Relaxed structures from a DFT study of a P vacancy near the interface of pseudomorphic In0.5Ga0.5As on InP(001)

They can include metastable forms and reference structures, such as a clean host or a free molecule. Learned potentials proposed many of the starting structures, and made any amorphous part.

A periodic cell (As56Ga24In72P39, charge -1), relaxed in r2SCAN:
191
Lattice="11.8138 0 0 0 11.8138 0 0 0 35.5036" pbc="T T T"
As 4.373 1.571 0.756
As 10.278 1.568 0.756
As 1.532 4.338 0.755
As 7.437 4.337 0.755
As 4.372 7.476 0.755
As 10.281 7.477 0.754
As 1.53 10.243 0.753
As 7.44 10.245 0.756
In 5.905 0.002 2.2
In 11.812 0 2.2
Ga 2.951 2.957 2.234
Ga 8.857 2.955 2.234
In 5.904 5.908 2.2
In 11.812 5.909 2.2
Ga 2.95 8.863 2.233
Ga 8.859 8.863 2.234
As 1.594 1.469 3.684
As 7.501 1.468 3.685
As 4.296 4.455 3.687
As 10.204 4.454 3.684
As 1.594 7.375 3.685
As 7.501 7.375 3.684
As 4.297 10.361 3.683
As 10.204 10.361 3.686
In 5.898 2.962 5.145
In 11.805 2.964 5.146
In 5.897 8.869 5.145
In 11.805 8.869 5.145
Ga 2.945 0.011 5.168
Ga 8.851 0.01 5.17
Ga 2.944 5.918 5.172
Ga 8.851 5.917 5.168
As 4.305 1.491 6.624
As 10.211 1.492 6.626
As 1.572 4.448 6.627
As 7.482 4.446 6.623
As 4.303 7.4 6.627
As 10.211 7.397 6.624
As 1.575 10.355 6.622
As 7.48 10.353 6.625
In 5.892 0.018 8.113
In 11.8 0.017 8.11
Ga 2.939 2.971 8.09
Ga 8.844 2.972 8.092
In 5.893 5.923 8.109
In 11.798 5.927 8.115
Ga 2.935 8.882 8.093
Ga 8.845 8.877 8.089
As 1.577 1.509 9.564
As 7.482 1.511 9.568
As 4.292 4.443 9.563
As 10.195 4.444 9.567
As 1.571 7.425 9.569
As 7.483 7.415 9.563
As 10.198 10.349 9.561
As 4.289 10.353 9.569
Ga 2.931 0.028 11.038
Ga 8.842 0.023 11.027
Ga 2.932 5.935 11.024
Ga 8.837 5.932 11.035
In 5.883 2.979 11.058
In 11.795 2.979 11.052
In 5.884 8.881 11.052
In 11.786 8.892 11.066
As 4.286 1.497 12.515
As 10.205 1.483 12.501
As 1.564 4.485 12.498
As 7.463 4.483 12.512
As 4.291 7.391 12.502
As 10.193 7.394 12.512
As 1.561 10.393 12.516
As 7.473 10.381 12.499
Ga 8.842 2.985 13.938
In 5.88 0.022 14.005
In 11.796 0.051 14.037
Ga 2.918 3.001 13.962
In 5.872 5.942 14.033
In 11.799 5.947 14.018
Ga 2.921 8.881 13.951
Ga 8.817 8.884 13.962
As 7.481 1.544 15.42
As 10.19 4.432 15.429
As 4.273 10.331 15.428
As 10.202 10.316 15.433
As 1.566 1.587 15.472
As 4.25 4.455 15.472
As 1.582 7.445 15.458
As 7.45 7.463 15.473
Ga 8.842 0.022 16.833
Ga 2.914 0.022 16.859
In 5.873 2.989 16.927
Ga 8.85 5.95 16.864
In 11.803 3.072 17.009
Ga 2.912 5.959 16.965
In 5.797 8.873 17.007
In 11.795 8.887 16.984
As 4.337 1.406 18.337
As 10.246 1.41 18.311
As 7.419 4.566 18.334
As 7.422 10.465 18.313
As 10.3 7.243 18.38
As 1.581 10.431 18.369
As 1.44 4.697 18.51
As 4.202 7.399 18.509
In 8.863 8.876 19.834
In 5.912 0.037 19.93
In 11.796 0.006 19.886
In 2.877 2.97 19.867
In 8.823 2.956 19.875
In 5.891 5.988 19.917
In 11.797 6.134 20.344
In 2.709 8.888 20.293
P 4.474 4.372 21.338
P 10.427 10.231 21.332
P 1.48 1.459 21.385
P 7.423 1.459 21.392
P 10.288 4.338 21.396
P 7.422 7.399 21.383
P 4.508 10.369 21.398
In 0.373 8.482 22.222
In 11.789 2.897 22.838
In 5.961 8.881 22.838
In 8.941 11.727 22.814
In 5.952 2.908 22.884
In 8.908 5.896 22.868
In 2.966 11.766 22.867
In 3.159 5.682 23.026
P 1.429 10.168 24.15
P 10.498 7.432 24.159
P 10.356 1.413 24.337
P 4.438 1.456 24.34
P 1.452 4.388 24.34
P 7.403 4.423 24.34
P 4.463 7.396 24.328
P 7.441 10.316 24.339
In 8.982 8.805 25.713
In 0.049 11.681 25.707
In 2.969 2.913 25.825
In 8.883 2.919 25.791
In 5.938 5.887 25.82
In 11.79 5.946 25.758
In 2.914 8.875 25.755
In 5.937 11.788 25.791
P 1.47 1.403 27.237
P 7.444 7.382 27.239
P 7.4 1.456 27.28
P 4.439 4.418 27.286
P 10.363 4.416 27.252
P 1.492 7.363 27.267
P 4.441 10.307 27.25
P 10.369 10.302 27.267
In 0.017 2.916 28.714
In 8.88 5.883 28.736
In 0.022 8.835 28.748
In 5.937 8.839 28.716
In 2.973 11.787 28.736
In 8.888 11.784 28.734
In 5.923 2.934 28.751
In 2.959 5.897 28.755
P 4.433 1.465 30.225
P 10.346 1.467 30.22
P 1.487 4.393 30.216
P 7.404 4.41 30.227
P 4.448 7.383 30.219
P 10.344 7.37 30.228
P 1.499 10.312 30.23
P 7.403 10.311 30.219
In 2.962 2.938 31.722
In 8.875 2.937 31.72
In 0.01 5.883 31.681
In 5.919 5.896 31.683
In 2.973 8.847 31.723
In 8.871 8.844 31.721
In 0.014 11.8 31.682
In 5.92 11.796 31.679
P 1.476 1.444 33.191
P 7.384 1.444 33.185
P 4.442 4.444 33.185
P 10.348 4.441 33.191
P 1.479 7.347 33.181
P 7.384 7.352 33.191
P 4.446 10.353 33.191
P 10.349 10.351 33.185
In 0.005 2.945 34.649
In 5.912 2.945 34.643
In 0.007 8.85 34.64
In 5.914 8.853 34.649
In 2.959 5.899 34.696
In 8.866 5.899 34.699
In 2.96 11.807 34.699
In 8.867 11.806 34.695

A periodic cell (As56Ga24In72P39, charge -1), relaxed in r2SCAN:
191
Lattice="11.8138 0 0 0 11.8138 0 0 0 35.5036" pbc="T T T"
As 4.371 7.473 0.75
As 10.283 7.477 0.75
As 4.375 1.569 0.752
As 10.28 1.567 0.752
As 1.533 4.336 0.753
As 7.438 4.335 0.752
As 1.532 10.242 0.751
As 7.441 10.244 0.753
In 0.001 -0.001 2.198
In 5.908 0 2.198
Ga 2.955 2.954 2.232
Ga 8.861 2.953 2.231
In 0.001 5.908 2.197
In 5.907 5.907 2.197
Ga 2.954 8.859 2.23
Ga 8.863 8.861 2.231
As 1.602 1.461 3.685
As 7.509 1.461 3.686
As 4.305 4.449 3.687
As 10.212 4.448 3.684
As 1.602 7.368 3.686
As 7.509 7.368 3.686
As 4.305 10.354 3.684
As 10.213 10.354 3.687
In 0.001 2.956 5.146
In 5.908 2.956 5.146
In 0.001 8.862 5.147
In 5.907 8.863 5.147
Ga 2.955 0.002 5.17
Ga 8.861 0.003 5.171
Ga 2.954 5.91 5.172
Ga 8.863 5.909 5.171
As 4.32 1.479 6.629
As 10.225 1.481 6.629
As 1.588 4.435 6.629
As 7.497 4.434 6.629
As 4.317 7.389 6.632
As 10.228 7.385 6.631
As 1.588 10.341 6.629
As 7.495 10.342 6.629
In 0 0.004 8.114
In 5.909 0.005 8.119
Ga 2.955 2.958 8.094
Ga 8.861 2.959 8.099
In 0.006 5.912 8.122
In 5.909 5.912 8.114
Ga 2.951 8.867 8.101
Ga 8.86 8.865 8.095
As 1.596 1.492 9.57
As 7.504 1.493 9.579
As 4.313 4.426 9.57
As 10.218 4.427 9.576
As 1.596 7.402 9.584
As 7.503 7.399 9.571
As 4.311 10.336 9.576
As 10.216 10.335 9.571
Ga 2.951 0.01 11.041
Ga 8.862 0.004 11.045
Ga 2.967 5.916 11.043
Ga 8.861 5.917 11.042
In 0.003 2.958 11.063
In 5.905 2.963 11.066
In 5.906 8.864 11.063
In 11.799 8.865 11.07
As 4.31 1.476 12.52
As 10.232 1.461 12.521
As 1.586 4.467 12.508
As 7.495 4.461 12.517
As 4.34 7.362 12.53
As 10.203 7.38 12.533
As 1.59 10.356 12.511
As 7.495 10.357 12.519
In 5.899 0.002 14.017
Ga 2.951 2.988 13.963
Ga 8.865 2.969 13.956
In 0.006 5.93 14.026
Ga 2.949 8.852 13.956
Ga 8.829 8.864 14.002
In 0.005 11.807 14.034
In 5.948 5.927 14.069
As 1.602 1.533 15.438
As 7.506 1.518 15.43
As 10.208 4.429 15.447
As 4.305 10.29 15.437
As 4.3 4.439 15.469
As 1.6 7.43 15.465
As 10.223 10.284 15.466
As 7.512 7.436 15.565
Ga 2.954 -0.001 16.848
In 5.916 2.977 16.938
In 11.802 2.978 16.943
Ga 2.953 5.944 16.945
Ga 8.846 11.803 16.857
Ga 8.957 5.941 16.987
In 11.809 8.841 17.02
In 5.792 8.837 17.063
As 4.406 1.34 18.315
As 10.217 1.422 18.32
As 7.467 10.398 18.348
As 1.544 10.476 18.348
As 1.537 4.526 18.37
As 7.418 4.587 18.362
As 10.487 7.179 18.568
As 4.139 7.398 18.567
In 2.98 2.906 19.849
In 11.782 0.057 19.895
In 8.824 2.988 19.902
In 8.911 8.815 19.887
In 5.933 11.788 19.946
In 5.84 5.96 19.955
In 2.562 8.959 20.299
In 0.385 5.839 20.381
P 10.357 10.333 21.348
P 1.47 1.5 21.385
P 7.377 1.497 21.389
P 4.422 4.378 21.363
P 10.341 4.367 21.402
P 7.377 7.408 21.392
P 4.44 10.349 21.402
In 2.589 5.793 22.526
In 0.381 8.925 22.48
In 8.926 5.942 22.828
In 8.843 11.769 22.831
In 3 0.053 22.863
In 11.763 2.889 22.907
In 5.925 2.982 22.878
In 5.84 8.817 22.871
P 4.224 7.269 24.131
P 10.546 7.472 24.115
P 1.45 4.369 24.344
P 7.411 4.48 24.311
P 7.37 10.29 24.312
P 1.51 10.366 24.302
P 10.285 1.416 24.356
P 4.47 1.501 24.359
In 5.811 5.924 25.683
In 11.808 5.932 25.727
In 2.954 8.822 25.725
In 8.965 8.824 25.672
In 2.96 2.948 25.816
In 8.843 2.965 25.795
In 5.926 11.787 25.797
In 11.81 11.779 25.791
P 7.386 7.377 27.147
P 10.343 4.452 27.242
P 4.425 10.3 27.24
P 1.471 1.455 27.272
P 7.382 1.47 27.277
P 4.435 4.446 27.268
P 1.475 7.377 27.251
P 10.336 10.303 27.264
In -0.001 2.962 28.721
In 5.903 2.954 28.737
In 2.949 5.915 28.737
In 8.825 5.909 28.69
In 0.004 8.838 28.737
In 5.943 8.844 28.686
In 2.954 11.782 28.729
In 8.867 11.799 28.734
P 4.418 1.472 30.211
P 10.337 1.483 30.211
P 1.481 4.421 30.219
P 7.389 4.424 30.214
P 4.447 7.395 30.202
P 10.309 7.375 30.203
P 1.481 10.313 30.225
P 7.389 10.316 30.211
In 2.951 2.945 31.711
In 8.862 2.95 31.709
In 5.907 5.905 31.674
In 11.8 5.902 31.668
In 2.968 8.851 31.71
In 8.86 8.852 31.712
In 0.003 11.811 31.673
In 5.907 11.805 31.668
P 1.47 1.449 33.185
P 7.377 1.449 33.176
P 4.435 4.448 33.178
P 10.341 4.448 33.185
P 1.47 7.354 33.171
P 7.377 7.356 33.185
P 4.439 10.357 33.184
P 10.343 10.356 33.178
In 0 2.95 34.642
In 5.908 2.95 34.636
In 0.004 8.858 34.634
In 5.909 8.857 34.643
In 2.95 5.902 34.686
In 8.86 5.904 34.693
In 2.955 11.811 34.692
In 8.86 11.811 34.688

A periodic cell (As56Ga24In72P39, net moment 1 μB), relaxed in r2SCAN:
191
Lattice="11.8138 0 0 0 11.8138 0 0 0 35.5036" pbc="T T T"
As 4.374 1.567 0.758
As 10.28 1.565 0.758
As 1.533 4.335 0.758
As 7.438 4.333 0.757
As 4.373 7.473 0.758
As 10.282 7.474 0.756
As 1.531 10.239 0.755
As 7.44 10.242 0.759
In 5.906 -0.001 2.202
Ga 2.953 2.954 2.236
Ga 8.859 2.953 2.236
In 0 5.906 2.202
In 5.906 5.905 2.202
Ga 2.952 8.86 2.235
Ga 8.86 8.86 2.236
In 0 11.811 2.201
As 1.597 1.464 3.686
As 7.504 1.464 3.686
As 4.299 4.452 3.688
As 10.207 4.451 3.686
As 1.597 7.371 3.686
As 7.504 7.371 3.686
As 4.299 10.358 3.685
As 10.207 10.358 3.687
In 5.902 2.959 5.143
In 11.809 2.961 5.144
In 5.901 8.867 5.143
In 11.809 8.866 5.143
Ga 2.948 0.007 5.168
Ga 8.855 0.007 5.169
Ga 2.947 5.915 5.17
Ga 8.855 5.914 5.168
As 4.309 1.488 6.624
As 10.215 1.489 6.626
As 1.578 4.444 6.627
As 7.486 4.441 6.623
As 4.307 7.397 6.627
As 10.216 7.395 6.625
As 1.579 10.348 6.623
As 7.485 10.349 6.625
In 5.897 0.015 8.108
In 11.805 0.014 8.104
Ga 2.944 2.968 8.086
Ga 8.849 2.968 8.089
In 5.898 5.92 8.103
In 11.805 5.924 8.11
Ga 2.941 8.877 8.09
Ga 8.85 8.874 8.086
As 1.583 1.504 9.562
As 7.488 1.506 9.568
As 4.298 4.44 9.562
As 10.202 4.442 9.566
As 1.579 7.417 9.572
As 7.489 7.41 9.561
As 10.204 10.348 9.561
As 4.295 10.35 9.567
Ga 2.937 0.024 11.029
Ga 8.848 0.02 11.024
In 11.802 2.975 11.041
Ga 2.942 5.928 11.023
Ga 8.844 5.93 11.027
In 5.892 8.878 11.042
In 5.891 2.976 11.051
In 11.794 8.89 11.056
As 4.294 1.491 12.511
As 10.212 1.485 12.5
As 1.573 4.472 12.498
As 7.474 4.477 12.509
As 4.303 7.39 12.502
As 10.2 7.393 12.508
As 1.567 10.391 12.513
As 7.479 10.375 12.497
Ga 8.849 2.982 13.934
Ga 2.93 8.881 13.937
In 5.889 0.021 13.995
In 11.803 0.052 14.025
Ga 2.929 2.989 13.954
In 5.888 5.939 14.022
In 11.804 5.94 14
Ga 8.83 8.884 13.95
As 7.49 1.54 15.419
As 10.201 4.431 15.43
As 1.588 7.441 15.442
As 4.28 10.33 15.424
As 10.2 10.327 15.428
As 1.575 1.577 15.478
As 4.269 4.441 15.459
As 7.476 7.453 15.47
Ga 8.846 0.029 16.838
Ga 2.935 0.02 16.86
In 5.887 2.982 16.923
Ga 2.923 5.946 16.917
Ga 8.862 5.934 16.868
In 11.796 8.886 16.944
In 11.804 3.061 17.001
In 5.832 8.883 16.975
As 4.342 1.408 18.34
As 10.255 1.411 18.326
As 7.431 4.558 18.338
As 7.422 10.472 18.321
As 10.296 7.283 18.375
As 4.259 7.352 18.448
As 1.549 10.437 18.357
As 1.476 4.686 18.486
In 8.849 8.889 19.849
In 5.893 0.025 19.935
In 11.793 0.01 19.908
In 2.891 2.967 19.876
In 8.853 2.979 19.886
In 5.907 5.967 19.927
In 2.769 8.848 20.122
In 0.029 6.161 20.241
P 4.472 4.375 21.346
P 1.475 1.471 21.387
P 7.416 1.474 21.383
P 10.344 4.404 21.392
P 7.414 7.404 21.387
P 4.458 10.326 21.392
P 10.401 10.253 21.351
In 0.243 8.536 22.407
In 11.798 2.917 22.849
In 5.944 8.87 22.848
In 8.915 11.753 22.824
In 5.944 2.905 22.89
In 8.884 5.889 22.866
In 2.955 11.773 22.858
In 3.163 5.685 23.038
P 10.451 7.397 24.206
P 1.441 10.176 24.165
P 4.431 1.445 24.335
P 10.35 1.43 24.327
P 1.458 4.393 24.349
P 7.398 4.415 24.34
P 4.462 7.392 24.34
P 7.42 10.324 24.33
In 8.948 8.826 25.734
In 0.027 11.694 25.711
In 2.97 2.906 25.833
In 8.879 2.919 25.805
In 5.939 5.879 25.832
In 11.8 5.929 25.79
In 2.918 8.86 25.778
In 5.927 11.788 25.804
P 1.466 1.396 27.234
P 7.437 7.379 27.246
P 7.395 1.453 27.283
P 4.438 4.412 27.287
P 10.357 4.412 27.263
P 1.488 7.362 27.279
P 4.434 10.307 27.256
P 10.364 10.303 27.266
In 0.015 2.909 28.724
In 5.93 8.837 28.729
In 2.966 11.785 28.748
In 8.882 11.784 28.745
In 5.921 2.931 28.763
In 2.96 5.89 28.766
In 8.878 5.884 28.751
In 0.015 8.837 28.76
P 4.429 1.463 30.228
P 10.343 1.464 30.224
P 1.485 4.388 30.218
P 7.401 4.408 30.231
P 4.445 7.378 30.223
P 10.341 7.371 30.233
P 1.494 10.311 30.235
P 7.399 10.308 30.221
In 2.96 2.935 31.732
In 8.873 2.936 31.729
In 0.009 5.88 31.687
In 5.917 5.893 31.693
In 2.97 8.844 31.731
In 8.867 8.843 31.731
In 0.01 11.799 31.693
In 5.918 11.794 31.687
P 1.475 1.442 33.195
P 7.383 1.441 33.187
P 4.44 4.441 33.188
P 10.348 4.439 33.193
P 1.478 7.344 33.184
P 7.382 7.35 33.194
P 4.444 10.35 33.193
P 10.347 10.348 33.19
In 5.912 2.943 34.648
In 0.007 8.847 34.645
In 0.005 2.943 34.654
In 2.959 5.897 34.702
In 8.866 5.897 34.704
In 5.912 8.851 34.654
In 2.96 11.804 34.704
In 8.865 11.805 34.702

A periodic cell (As56Ga24In72P39, charge +1), relaxed in r2SCAN:
191
Lattice="11.8138 0 0 0 11.8138 0 0 0 35.5036" pbc="T T T"
As 4.368 1.562 0.762
As 10.273 1.561 0.763
As 1.525 4.329 0.764
As 7.432 4.328 0.762
As 4.366 7.467 0.762
As 10.275 7.468 0.762
As 1.524 10.233 0.76
As 7.432 10.236 0.764
Ga 2.949 2.95 2.239
Ga 8.855 2.95 2.239
In 5.903 5.903 2.204
In 11.81 5.903 2.204
Ga 2.948 8.856 2.238
Ga 8.856 8.857 2.239
In 5.903 11.811 2.204
In 11.81 11.809 2.203
As 1.595 1.46 3.688
As 7.503 1.46 3.687
As 4.298 4.449 3.688
As 10.205 4.448 3.687
As 1.596 7.367 3.687
As 7.503 7.367 3.688
As 4.297 10.355 3.686
As 10.205 10.355 3.687
In 5.903 2.958 5.138
In 11.81 2.96 5.14
In 5.903 8.866 5.139
In 11.81 8.865 5.138
Ga 2.95 0.005 5.166
Ga 8.856 0.005 5.166
Ga 2.949 5.912 5.167
Ga 8.857 5.912 5.166
As 4.313 1.487 6.622
As 10.218 1.488 6.622
As 1.581 4.441 6.625
As 7.489 4.438 6.621
As 4.311 7.395 6.622
As 10.22 7.394 6.623
As 1.582 10.344 6.621
As 7.488 10.346 6.623
In 5.904 0.015 8.098
In 11.811 0.014 8.093
Ga 2.95 2.968 8.078
Ga 8.856 2.968 8.08
In 5.904 5.921 8.092
In 11.811 5.924 8.102
Ga 2.949 8.875 8.08
Ga 8.857 8.874 8.078
As 1.591 1.501 9.555
As 7.498 1.504 9.562
As 4.307 4.441 9.557
As 10.209 4.442 9.56
As 1.591 7.415 9.566
As 7.497 7.407 9.555
As 4.303 10.349 9.56
As 10.212 10.35 9.556
Ga 2.948 0.025 11.012
Ga 8.86 0.023 11.013
In 5.905 2.98 11.034
In 11.811 2.974 11.026
Ga 2.954 5.929 11.011
Ga 8.853 5.93 11.013
In 5.904 8.881 11.024
In 11.81 8.893 11.037
As 4.309 1.491 12.495
As 10.223 1.49 12.496
As 1.584 4.471 12.486
As 7.489 4.475 12.503
As 4.32 7.393 12.496
As 10.218 7.395 12.492
As 1.578 10.395 12.505
As 7.491 10.374 12.487
Ga 2.949 2.992 13.924
Ga 8.863 2.986 13.927
Ga 2.947 8.888 13.913
Ga 8.859 8.893 13.921
In 5.909 0.032 13.974
In 0.002 0.056 14.011
In 5.905 5.939 14.005
In 11.809 5.931 13.978
As 7.506 1.541 15.416
As 4.287 4.433 15.441
As 10.217 4.431 15.435
As 1.598 7.441 15.415
As 7.534 7.436 15.442
As 4.295 10.339 15.409
As 10.209 10.337 15.423
As 1.581 1.603 15.46
Ga 8.863 0.041 16.837
Ga 2.958 0.066 16.81
In 5.906 2.984 16.912
Ga 2.897 5.915 16.861
Ga 8.896 5.931 16.888
In 11.776 8.843 16.905
In 5.917 8.902 16.889
In 0.004 3.072 17.012
As 4.351 1.418 18.336
As 10.28 1.406 18.341
As 7.452 4.55 18.342
As 4.392 7.256 18.326
As 1.482 10.506 18.276
As 7.436 10.481 18.322
As 10.329 7.277 18.415
As 1.483 4.715 18.5
In 3.202 9.137 19.612
In 8.854 8.89 19.845
In 5.932 0.07 19.931
In 2.899 2.98 19.865
In 8.906 3.012 19.892
In 11.784 0.018 19.966
In 5.949 5.927 19.973
In 0.14 6.266 20.303
P 1.473 1.498 21.391
P 7.431 1.514 21.392
P 4.452 4.381 21.362
P 10.402 4.47 21.386
P 7.426 7.406 21.394
P 4.472 10.342 21.408
P 10.37 10.257 21.377
In 0.073 8.536 22.585
In 8.885 11.766 22.844
In 5.915 2.9 22.903
In 11.783 2.933 22.866
In 8.864 5.858 22.877
In 5.941 8.831 22.868
In 2.904 11.777 22.86
In 3.11 5.684 23.043
P 1.424 10.162 24.177
P 4.406 1.423 24.332
P 10.334 1.435 24.329
P 7.375 4.399 24.348
P 4.43 7.381 24.337
P 10.361 7.35 24.299
P 7.388 10.325 24.333
P 1.44 4.383 24.377
In 0 11.696 25.727
In 2.955 2.889 25.85
In 8.859 2.912 25.824
In 5.913 5.87 25.839
In 11.788 5.904 25.841
In 2.906 8.848 25.8
In 8.883 8.836 25.788
In 5.9 11.783 25.824
P 1.448 1.384 27.243
P 7.375 1.444 27.29
P 4.421 4.399 27.291
P 10.332 4.395 27.288
P 1.474 7.358 27.295
P 7.394 7.365 27.27
P 4.412 10.3 27.269
P 10.343 10.301 27.276
In 11.811 2.895 28.746
In 5.905 2.924 28.778
In 2.946 5.878 28.782
In 8.855 5.878 28.773
In 5.9 8.831 28.757
In 11.81 8.833 28.777
In 2.945 11.777 28.768
In 8.862 11.781 28.766
P 4.413 1.456 30.235
P 10.326 1.454 30.238
P 1.47 4.377 30.225
P 7.382 4.399 30.243
P 4.423 7.367 30.238
P 10.323 7.365 30.241
P 1.476 10.303 30.246
P 7.382 10.301 30.23
In 2.947 2.929 31.745
In 8.859 2.93 31.744
In 5.903 5.887 31.709
In 11.809 5.874 31.696
In 2.952 8.837 31.748
In 8.852 8.838 31.745
In 5.904 11.79 31.7
In 11.81 11.792 31.71
P 1.464 1.435 33.202
P 7.37 1.434 33.196
P 4.428 4.434 33.197
P 10.337 4.434 33.199
P 1.464 7.335 33.193
P 7.371 7.343 33.202
P 4.432 10.343 33.199
P 10.334 10.341 33.199
In 5.903 2.939 34.657
In 11.81 2.939 34.661
In 2.949 5.892 34.711
In 8.857 5.893 34.712
In 5.903 8.847 34.661
In 11.81 8.842 34.654
In 2.951 11.8 34.712
In 8.855 11.8 34.711

A periodic cell (As56Ga24In72P39, charge +3), relaxed in r2SCAN:
191
Lattice="11.8138 0 0 0 11.8138 0 0 0 35.5036" pbc="T T T"
As 4.364 1.571 0.755
As 10.269 1.57 0.753
As 1.526 4.332 0.755
As 7.432 4.331 0.755
As 4.361 7.477 0.751
As 10.27 7.478 0.756
As 1.525 10.238 0.754
As 7.433 10.239 0.755
In 5.903 0.002 2.191
In 11.809 0.002 2.19
Ga 2.949 2.955 2.239
Ga 8.855 2.954 2.239
In 5.902 5.91 2.19
In 11.809 5.909 2.191
Ga 2.948 8.861 2.237
Ga 8.855 8.861 2.239
As 1.601 1.454 3.68
As 7.508 1.453 3.679
As 4.304 4.455 3.679
As 10.211 4.454 3.678
As 1.601 7.36 3.679
As 7.507 7.36 3.68
As 4.303 10.36 3.677
As 10.211 10.361 3.678
In 0.003 2.959 5.135
In 5.91 2.958 5.133
In 0.003 8.865 5.133
In 5.909 8.866 5.133
Ga 2.957 0.003 5.175
Ga 8.863 0.003 5.175
Ga 2.956 5.91 5.175
Ga 8.864 5.91 5.176
As 4.326 1.485 6.616
As 10.231 1.486 6.615
As 1.594 4.427 6.619
As 7.502 4.424 6.617
As 4.325 7.394 6.615
As 10.235 7.392 6.618
As 1.595 10.332 6.616
As 7.501 10.333 6.617
In 0.01 0.006 8.096
In 5.919 0.008 8.101
Ga 2.964 2.959 8.095
Ga 8.871 2.958 8.097
In 0.013 5.915 8.104
In 5.917 5.914 8.095
Ga 2.964 8.866 8.096
Ga 8.871 8.866 8.095
As 1.608 1.482 9.553
As 7.518 1.483 9.561
As 4.328 4.433 9.554
As 10.232 4.432 9.557
As 1.614 7.393 9.563
As 7.515 7.389 9.553
As 4.325 10.34 9.557
As 10.231 10.341 9.555
Ga 2.968 0.008 11.03
Ga 8.881 0.007 11.037
In 0.016 2.958 11.038
In 5.926 2.966 11.043
Ga 2.981 5.914 11.036
Ga 8.876 5.914 11.031
In 0.017 8.873 11.041
In 5.925 8.867 11.037
As 4.337 1.473 12.491
As 10.25 1.471 12.502
As 1.608 4.449 12.487
As 7.517 4.452 12.501
As 4.356 7.373 12.504
As 10.243 7.38 12.49
As 7.516 10.35 12.495
As 1.605 10.363 12.498
Ga 2.979 2.971 13.937
Ga 2.975 8.865 13.931
Ga 8.887 8.869 13.949
In 0.027 0.015 14.017
In 5.933 0.013 13.989
Ga 8.888 2.967 13.951
In 0.019 5.912 13.991
In 5.955 5.923 14.027
As 7.534 1.514 15.422
As 1.616 1.553 15.438
As 4.327 4.414 15.429
As 10.244 4.415 15.44
As 1.617 7.425 15.415
As 4.33 10.312 15.411
As 10.241 10.307 15.437
As 7.591 7.405 15.471
Ga 2.99 0.035 16.823
Ga 8.884 0.007 16.86
In 5.943 2.971 16.924
Ga 2.928 5.891 16.851
In 11.8 8.812 16.941
In 5.954 8.873 16.903
In 0.022 3.002 16.981
Ga 8.969 5.916 16.957
As 4.401 1.378 18.322
As 10.291 1.387 18.346
As 4.413 7.238 18.31
As 7.482 10.432 18.343
As 1.504 10.488 18.285
As 7.473 4.545 18.354
As 1.533 4.607 18.412
As 10.456 7.217 18.511
In 3.236 9.12 19.613
In 5.967 0.039 19.944
In 2.973 2.955 19.859
In 8.921 3.002 19.908
In 8.883 8.811 19.873
In 0.018 0.036 19.974
In 5.926 5.886 19.99
In 0.365 6.078 20.348
P 1.467 1.544 21.391
P 7.395 1.553 21.395
P 4.385 4.428 21.387
P 10.414 4.465 21.388
P 7.382 7.412 21.397
P 10.334 10.314 21.36
P 4.466 10.353 21.411
In 2.683 5.949 22.632
In 2.923 0.035 22.835
In 8.848 5.871 22.833
In 8.82 -0.001 22.861
In 11.765 2.949 22.922
In 5.866 2.971 22.898
In 5.877 8.815 22.907
In 11.629 8.966 23.042
P 4.271 7.326 24.206
P 10.297 1.447 24.348
P 4.407 1.462 24.336
P 1.453 4.446 24.321
P 7.363 4.438 24.333
P 1.49 10.332 24.322
P 7.353 10.326 24.331
P 10.289 7.327 24.371
In 5.81 5.902 25.744
In 8.825 2.946 25.824
In 2.937 2.962 25.802
In 11.812 5.88 25.848
In 2.943 8.819 25.808
In 8.81 8.858 25.841
In 5.883 11.803 25.824
In 11.783 11.804 25.829
P 7.306 7.358 27.247
P 1.457 1.474 27.269
P 7.354 1.467 27.29
P 4.402 4.432 27.279
P 10.307 4.419 27.29
P 1.455 7.38 27.297
P 4.401 10.318 27.272
P 10.313 10.323 27.29
In 8.811 5.902 28.747
In 11.789 2.942 28.765
In 5.88 2.953 28.762
In 2.931 5.901 28.775
In 5.878 8.851 28.762
In 11.79 8.852 28.777
In 2.928 11.804 28.757
In 8.837 11.809 28.772
P 4.399 1.477 30.229
P 10.311 1.476 30.241
P 1.459 4.411 30.237
P 7.363 4.417 30.237
P 4.403 7.386 30.243
P 10.292 7.38 30.226
P 1.461 10.326 30.239
P 7.365 10.318 30.233
In 2.934 2.946 31.736
In 8.841 2.952 31.735
In 5.888 5.904 31.7
In 11.785 5.901 31.686
In 2.934 8.858 31.739
In 8.839 8.855 31.736
In 5.886 11.81 31.689
In 11.796 11.81 31.7
P 1.454 1.448 33.198
P 7.359 1.448 33.191
P 4.419 4.448 33.194
P 10.325 4.45 33.195
P 1.447 7.353 33.188
P 7.361 7.355 33.198
P 4.421 10.359 33.194
P 10.325 10.355 33.193
In 5.895 2.952 34.645
In 11.801 2.954 34.647
In 5.894 8.861 34.647
In 11.8 8.858 34.645
In 8.847 -0.001 34.698
In 2.937 5.905 34.696
In 8.848 5.906 34.702
In 2.942 11.813 34.701
